formula	symmetry	system	functional	remark	result
lone Cu adatom on an Ga-doped Cu(111) surface (1/4 of top-layer sites substituted)	-	-	r²SCAN+rVV10	this method missed its lab check on metal adatoms; the added element's arrangement is assumed	adatom binding energy relative to the free atom (negative = bound) -3.044 eV
a-HfO2 with an OH site density of 6.7 sites/nm²	-	reaction OH* + pyrrole → NC4H4* + H2O, 1.19 nm² cell, gas at 10 Pa	transition-state theory on optB88-vdW//r²SCAN+rVV10	r2SCAN+rVV10 missed its lab check on sticking probabilities; an approximate top, which may be no true saddle; one patch of a glass that a learned potential made	Arrhenius activation energy of the reaction from the adsorbed state at 250 °C 0.54 eV; log10 of the surface reaction rate constant relative to the adsorbed state, k in s⁻¹, T = 250 °C 6.4; log10 of the rate constant of the reverse reaction in s⁻¹ at 250 °C 11.1; base-10 logarithm of the reactive sticking coefficient, 250 °C -6.6
the gas-phase dissociative ionization e⁻ + IrCp(CO)(PF3) → IrCp(PF3) + CO⁺ + 2 e⁻	-	-	B2GP-PLYP-D3(BJ)//ωB97X-D3(BJ)	not checked against measurements; a ground state's spin is unsure	minimum energy thermochemically required for the reaction at 0 K 17.38 eV
InGaZnO4 (amorphous, low density, 4.75 g/cm³)	-	O atom (bonded to 1 In, 1 Ga and 2 Zn; 3.41 Å from the defect) at an O vacancy (charge 0; the missing O was bonded to 1 Ga and 2 Zn; nearest metals Ga at 1.5 Å, Zn at 1.7 Å, Zn at 2.8 Å, In at 3.1 Å and Ga at 3.6 Å)	HSE06 on r²SCAN geometries	such values missed their lab check; a learned potential made the glass	¹⁷O QCC (C_Q) 2.81 MHz
[Zn(H3SiO4)(H2O)5]+ in aqueous media	-	octahedral, singlet, ligand bound by 1 O, protonated at O ×3; ligand, in any protonation state: silicate	B3LYP-D4/C-PCM with no outer waters	-	r(Zn–O_lig) 1.988 angstrom; minimum Zn–O(H2O) bond distance 2.150 angstrom; longest Zn–OH2 bond length 2.187 angstrom
Cu substituting for Si at the Σ5 (310)[001] symmetric tilt grain boundary in diamond-cubic Si	-	substituting for Si 1.0 Å from the boundary plane, charge 0, one solute atom per 0.94 nm²	r²SCAN	not checked against measurements	segregation energy relative to a substitutional site in bulk Si (negative = favorable segregation) -0.26 eV
α-silicon nitride	P31c	C in an interstitial position	HSE06	a lower state may be missing; a charge may not be stable; this method missed its lab check on levels	ZPL energy for hole capture by the -1 charge state 3.10 eV; Franck–Condon shift for hole capture at charge -1 1.34 eV; emission peak energy for radiative hole capture in charge state -1 1.76 eV; emission bandwidth at room temperature for hole capture by a center of charge -1 0.89 eV
hydroxylated bixbyite In2O3(111) (3.4 bridging OH nm⁻²)	-	reaction O-H* + GaEt3 → O-GaEt2* + C2H6 (first ligand exchange), 1.78 nm² cell	r²SCAN+rVV10	-	ZPE(TS) − ZPE(adsorbed state) -0.08 eV; ZPE(TS) − ZPE(separated reactants) -0.07 eV; zero-point vibrational contribution to ΔE_ads in the pre-reaction state 0.02 eV; zero-point energy correction to the reaction energy from the separated reactants to the separated products 0.03 eV
gaseous GeCl3(O2CH)	-	name: trichloro(formato)germane	PBE0-D3(BJ)//ωB97X-D3(BJ)	not checked against measurements	vertical ionisation energy (VIE) 10.99 eV; adiabatic ionization potential 10.23 eV; vertical EA 0.49 eV; adiabatic electron affinity 2.00 eV; vertical detachment energy of the anion 3.69 eV
(Zn, W)-codoped w-GaN with Zn on 12.5% and W on 4.17% of cation sites	-	stress-free, one quasi-random Ga40Zn6W2N48 cell	r²SCAN+rVV10	not checked against measurements	basal-plane static dielectric constant at fixed strain 10.78; low-frequency dielectric constant for E ∥ c, clamped cell 12.58
SiH3SiH2 adsorbate on the Co/Si-terminated CoSi2(110) facet	-	-	optB88-vdW//rev-vdW-DF2	the same calculation in rev-vdW-DF2 missed its lab check; a bond is so stretched that an adsorbate may be little more than its pieces	formation energy ΔEf with respect to gaseous SiH4 and H2 -1.49 eV
a-InGaZnO (In:Ga:Zn = 3:1:1)	-	O atom (bonded to 2 In, 1 Ga and 1 Zn; 3.04 Å from the defect) at an O vacancy holding two H (charge 0; as two H on metals; the missing O was bonded to 1 In and 3 Zn; nearest metals Zn at 1.9 Å, Zn at 2.1 Å, In at 2.1 Å, Zn at 2.8 Å and Zn at 3.3 Å)	r²SCAN	not checked against measurements; a learned potential made the glass; with the core hole its sign may differ	initial-state O 1s binding energy relative to the average for oxygen in the defect-free film 0.36 eV; ΔEB(O 1s, initial state) with respect to the same site in the defect-free cell -0.03 eV
V_O with added N near the a-Al2O3/a-SiO2 interface	-	0.6 Å into the amorphous Al2O3 from interface 1	HSE06	one site in one model; not checked against measurements	binding energy of N relative to a free N atom (positive if bound), charge state 0 before and after binding 4.71 eV; E_bind of N (isolated-atom reference, positive = stable against loss of the atom), EF at mid-gap of amorphous Al2O3 4.71 eV
intermediate in the aqueous cleavage of the Si-O bond of Si(OH)3-OSi(OH)3 (a cluster model of SiO2) by water	-	3 further explicit waters, in pure water, associative path; at this point: adduct	ωB97M-V/SMD//B3LYP-D4	-	Wiberg bond order (WBO) of the silicon–oxygen bond to the leaving group 0.63; IAO charge on the central Si atom 1.87 e; q_IAO(leaving O) -1.03 e
gaseous ZrF4(C2H4)	-	name: (ethylene)tetrafluorozirconium	PBE0-D3(BJ)//ωB97X-D3(BJ)	not checked against measurements	vertical ionisation energy (VIE) 11.48 eV; IE_ad (cation made up of loosely associated fragments) 10.03 eV; adiabatic electron affinity 1.23 eV; vertical detachment energy of the anion 2.72 eV
Cl-atom loss on electron ionization of gaseous SiCl(NCO) (products: Si(NCO)⁺ + Cl + 2 e⁻)	-	-	B2GP-PLYP-D3(BJ)//ωB97X-D3(BJ)	not checked against measurements	minimum energy thermochemically required for the reaction at 0 K 11.25 eV
gaseous SnMe2	-	name: dimethyltin	ωB97M-V//ωB97X-D3(BJ)	-	Sn 5p AO contribution to the excess-electron MO (optimized anion) 96 %; RMS radius of the excess-electron orbital in the relaxed anion 2.2 angstrom
gaseous methanol (MeOH)	-	C atom (bonded to 3 H and O), isolated molecule	RPBE ΔSCF on r²SCAN+rVV10 geometries	-	binding energy Eb of the carbon 1s level with respect to the vacuum level on a scale anchored to one measured peak 292.44 eV; C 1s XPS peak shift in binding energy, referenced to C with 4 bonded H neighbours in CH4 vapour 1.59 eV
one Mn atom on suspended single-layer 1H-MoSe2 with a vacancy cluster of one Mo plus three nearest-neighbour Se atoms, cut from the top face	-	-	rev-vdW-DF2 on r²SCAN+rVV10 geometries	not checked against measurements; the top is a crossing of two electronic states; assumes that the spin changes freely; leaving the opening costs more; this method shows no barrier at that structure	penetration barrier from above, relative to the landing site -0.01 eV; permeation barrier through the sheet from the lower side, relative to the adsorption site where the atom lands -0.03 eV
Si–N bond-breaking reaction between HF and Si(NH2)3-NH2 (silicon nitride in the cluster approximation) under aqueous conditions	-	3 further explicit waters, etchant at 1 mol/L, an alternative to the lowest path found, associative path	ωB97M-V/SMD//B3LYP-D4	this method missed its lab check; ωB97M-V's Si-N barriers are far below those from measured etch rates	activation free energy at 25 °C (largest rise from the reactants or any earlier minimum) 16.5 kJ mol⁻¹
titanium disilicide (TiSi2)	Fddd	He at a vacancy trap on the Si sublattice, He next to 1 Ti, including the vacancy's formation, He taken from He gas, removed Si referred to the pure element	PBEsol on rescaled r²SCAN geometries	not checked against measurements	heat of solution without zero-point correction 4.12 eV; impurity solution energy after r2SCAN zero-point correction 4.21 eV
gas-phase dissociation SeMeBr → SeBr + CH3	-	-	PBE0-D3(BJ)//ωB97X-D3(BJ)	not checked against measurements	bond dissociation energy (BDE) at 0 K 2.52 eV
initially bare diamond(100), with symmetric dimers (2×1), after adsorbing 15.8 H per nm²	-	1.01 nm² cell	rev-vdW-DF2//r²SCAN+rVV10	r2SCAN+rVV10 missed its lab check on level shifts; r2SCAN+rVV10's magnetism here may be an artefact	vacuum potential energy step change from the unmodified surface, relative to the deep-slab potential -2.64 eV
CCHC(C)O* + O* → CCC(C)O* + OH* on Mo(321)	-	-	r²SCAN+rVV10//rev-vdW-DF2	not checked against measurements	ΔE_rxn (species adsorbed separately) 0.79 eV